Calculations on the (001) surface of Ca5Se4S in Immm (ending in half a plane of CaS over CaSe) with r2SCAN+rVV10 yield an outward shift δz of outer Ca atoms with respect to mid-slab of -0.20 Å and an outward shift δz of outer S atoms with respect to mid-slab of -0.09 Å.